Calculated properties

[derived from Berry phases for the Born charges (r2SCAN+U)] triclinic Fe7Ti5O18 in P1: maximum principal-axis Born charge Z* for Ti = 6.44 e
[derived from Berry phases for the Born charges (r2SCAN+U)] orthorhombic Ra2MnTiO5 in Ima2: maximum principal-axis Born charge Z* for Ti = 5.62 e
[derived from Berry phases for the Born charges (r2SCAN+U)] CaFe3Ti4O12 in Im-3: maximum principal-axis Born charge Z* for Ti = 6.73 e
[derived from Berry phases for the Born charges (r2SCAN+U)] Ca2MnTiO5 in Ima2: maximum principal-axis Born charge Z* for Ti = 6.41 e